At the SevenNet-0 (machine-learned potential) level, PdPtAgZn (I4/mmm) shows a G$_{VRH}$ of 37.71 GPa, a Hill-averaged Young's modulus of 104.7 GPa, an elastic constant C$_{11}$ of 190.8 GPa, an elastic constant C$_{12}$ of 123.2 GPa, an elastic constant C$_{13}$ of 147.7 GPa and an elastic constant C$_{33}$ of 184.1 GPa.
At the HSE06 hybrid DFT level, Cd3Sn3S4Se2 (P3m1) shows a calculated bandgap energy of 0.00 eV.
At the vdW-DF3-opt2 level, CaCdGa$_{3}$ (F222) shows a calculated bandgap energy of 0.00 eV.
According to DFT (PBEsol), MgCoNi2C (P4/mmm) has a density of states within about 0.2 eV of the Fermi energy of 0.695 states/eV per atom, a G$_{VRH}$ of 91.67 GPa, a Hill-averaged Young's modulus of 238.9 GPa, an elastic constant C$_{11}$ of 358.7 GPa, an elastic constant C$_{12}$ of 120.0 GPa and an elastic constant C$_{13}$ of 107.7 GPa.
According to PET-OMat-S (machine-learned potential), alpha-aluminum orthoarsenate (under biaxial strain of +0.75% in the (0001) plane) has a lowest zone-centre optic mode frequency (negative when imaginary) of 51.09 cm^-1.
At the DFT (PBEsol) level, Al$_{5}$MoTi$_{2}$ (I4/mmm) shows a V/N of 15.3 A^3/atom.
At the HSE06 hybrid DFT level, TaNbSi2P2 (P4mm) shows a density of states within about 0.2 eV of the Fermi energy of 0.191 states/eV per atom.
At the PBEsol on HSE06 bands + spin-orbit coupling level, MgZnO2 (P4/mmm) (at 15 GPa) shows a directionally averaged electron mobility at 300 K of 383.1 cm²/Vs, an electron mobility in the ab plane at 300 K of 384.5 cm²/Vs and a μ$_{n}$ (∥ c, T = 300 K) of 380.4 cm²/Vs.
According to AM05, Ni$_{2}$SbSn (R$\bar{3}$m) (lattice parameters set to Au$_{2}$SnSb values) has a density of states within about 0.2 eV of the Fermi energy of 0.701 states/eV per atom and a mean Fermi speed of 5.206 10⁵ m/s.
At the r2SCAN meta-GGA level, Ba2CoO3 (Immm) shows a ρ of 6.278 g/cc, a ⟨d$_{NN}$⟩ of 2.172 Å, a unit-cell edge length a of 3.865 Å, a lattice constant b of 4.018 Å, a c lattice constant of 13.00 Å and a mean bond length between the Ba site and its 7 nearest neighbours of 2.754 Å.
At the DFT (PBEsol) level, Al$_{9}$Nb$_{2}$Ti (Fmmm) shows a ΔE$_{f}$ of -0.42 eV/atom.
According to r2SCAN meta-GGA, Mo$_{4}$W$_{5}$ (I4/mmm) (under biaxial strain of -1% in the (100) plane) (remark: without LO-TO splitting) has a maximum zone-center phonon frequency (no LO-TO splitting) of 262 cm^-1.